| compound | functional | remark | net atomic charge of W in the product from Hirshfeld population analysis [e] |
|---|---|---|---|
| the gas-phase oxidative addition W(CO)5 + GeH4 → WH(GeH3)(CO)5 | ωB97X-D3(BJ) | a species has a lower, rearranged form | -0.01 |